Calculated properties

Formula & Case & Theory & Emission width at 300 K (hole capture at charge -1) [eV] \\
\hline
Th3P4-type Hf3N4 & Si-for-N substitution (Si_N) & r2SCAN with HSE06 band edges & 0.37 \\